DFT results

Compound & Space group & System & experiment & Functional & Result \\
\hline
monoclinic CoAl2Si & C2/m & - & - & r2SCAN meta-GGA & formation energy -0.28 eV/atom \\
CuPd2F6 & P21/c & - & - & r2SCAN meta-GGA & volume 13.1 Å³/atom \\
orthorhombic V3O5 (trivanadium pentoxide) & Cmc2_1 & - & V3O5 (P2/c): formation enthalpy = -1933 kJ/mol, or -2.5043 eV/atom (298 K) & r²SCAN+U & formation energy -2.50 eV/atom \\
LaNiSi & P-6m2 & - & - & the RPA on formation and cohesion (on r²SCAN's orbitals) & formation energy by the RPA -0.65 eV per atom \\
trigonal Ba3Sn4Ge2 & P-3m1 & - & - & r2SCAN meta-GGA & formation energy -0.66 eV/atom \\
orthorhombic V3Te2Se & Cmcm & - & - & r²SCAN+rVV10 & volume 21.1 Å³/atom \\
trigonal CrRu3Al2 & P-3m1 & (0001)-oriented surface & - & r2SCAN meta-GGA & surface energy 2.67 J/m2 \\
monoclinic CaAgTe2 & C2 & - & - & r2SCAN meta-GGA & formation energy -0.97 eV/atom \\